Calculated properties

With DFT (PBE), we obtain for Rb₃BiBr₆ (R3̄c) a magnetic moment per atom of 0.00 μB per atom.
With DFT (PBE), we obtain for PrAlSi (I4₁md) (treated as non-magnetic) a G of 60 GPa and a Young's modulus E of 144 GPa.
Calculations on KTiF₄ (Cmcm) with r2SCAN+U yield a formation energy per atom of -3.55 eV/atom.
Calculations on Nb₅Sb₄ (I4/m) with r2SCAN meta-GGA yield a formation energy per atom of -0.37 eV/atom.